DFT results

F6 In2 Mn1 [#2] | r2SCAN+rVV10 | magnetic moment per atom: 0.00 μB/atom
SrPdAu4 [P-6m2] | r2SCAN | magnetic moment per atom: 0.00 μB/atom
Ag1 Pt5 Sc6 [#71] | r2SCAN | magnetic moment per atom: 0.00 μB/atom
In1 O4 Ra1 Y1 [#29] | HSE06 | magnetic moment per atom: 0.00 μB/atom
LiMn3O6 [Cm] | r2SCAN | magnetic moment per atom: 0.00 μB/atom
Ga2SbS4 [P4/nnc] | r2SCAN+rVV10 | magnetic moment per atom: 0.00 μB/atom
Hf2Ti2C3 [C2/m] | r2SCAN+rVV10 | magnetic moment per atom: 0.00 μB/atom
Mg5 Sr1 Y4 [#123] | r2SCAN (remark: the magnetic order is undecided) | magnetic moment per atom: 0.03 μB/atom
MgZnSe2 [P-4m2] | r2SCAN+rVV10 | magnetic moment per atom: 0.00 μB/atom
Os2 Ta1 Ti1 [#225] | r2SCAN | magnetic moment per atom: 0.00 μB/atom
Ca3 N3 Si1 [#148] | r2SCAN | magnetic moment per atom: 0.00 μB/atom
Fe5 Ir7 [#119] | r2SCAN | magnetic moment per atom: 0.00 μB/atom